Simulation summary

compound  space group  theory  remark  enthalpy of mixing ΔH_mix from the P21/m end members NaAgF₂ and NaAuF₂ [meV/atom]
AgAuF₄Na₂  #6  WC  doubtful: it includes the strain energy of another functional's geometry  15.88